Computed values

Ta2C in P-3m1, B trapped at a vacancy of C, B next to 6 Ta by r2SCAN => vibrational energy ħω of B in the fixed host (lowest of three modes) 84 meV, vibrational energy ħω of B in the fixed host (middle of three modes) 90 meV, vibrational energy ħω of B in the fixed host (highest of three modes) 90 meV